Q: What does r2SCAN give for CrNi2Ir2 (space group Immm)?
A: The density of states at the Fermi energy including spin-orbit interaction is 1.15 per eV per atom and the atomization energy per atom with SOC is 5.15 eV atom⁻¹.

Task: estimate the r2SCAN result for ScMg2Pt3 (space group P4/mmm).
Answer: density of states at the Fermi energy including spin-orbit interaction 0.28 per eV per atom and atomization energy per atom with SOC 4.83 eV atom⁻¹

Task: estimate the r2SCAN result for Pd2CuSn (space group P4/mmm).
Answer: density of states at the Fermi energy including spin-orbit interaction 0.36 per eV per atom

Task: estimate the r2SCAN result for Ti3CTe (space group Cmcm).
Answer: density of states at the Fermi energy including spin-orbit interaction 0.57 per eV per atom

Task: estimate the r2SCAN result for YAu4In (space group Cmmm).
Answer: density of states at the Fermi energy including spin-orbit interaction 0.38 per eV per atom

Task: estimate the r²SCAN+rVV10 result for Rb3Y2PaS6 (space group C2/m).
Answer: density of states at the Fermi energy including spin-orbit interaction 0.54 per eV per atom

Task: estimate the r2SCAN result for VIr2Pt (space group Ama2).
Answer: density of states at the Fermi energy including spin-orbit interaction 0.65 per eV per atom and atomization energy per atom with SOC 6.13 eV atom⁻¹

Q: What does r2SCAN give for ZrIr2 (space group I4_1/amd)?
A: The density of states at the Fermi energy including spin-orbit interaction is 0.58 per eV per atom and the atomization energy per atom with SOC is 6.97 eV atom⁻¹.